Calculated properties

harmonic transition-state theory on r2SCAN+rVV10//rev-vdW-DF2 predicts that the surface step CH₃NCCH₂(ads) → CH₃N(ads) + CH₂C(ads) on CsCl-structured RuSi(110) with mixed Ru/Si termination (remark: the same calculation in rev-vdW-DF2 missed its lab check on barriers) has a log10 of the forward rate coefficient in s⁻¹ at 200 °C of 3.1, a log10 of the forward rate coefficient in s⁻¹ at 300 °C of 5.0, a log10 of the forward rate coefficient in s⁻¹ at 400 °C of 6.3, a log10 of the backward rate constant in site⁻¹ s⁻¹ at 300 °C and unit coverages of 0.0 and a base-10 logarithm of the reactive sticking coefficient at 300 °C of 0.0.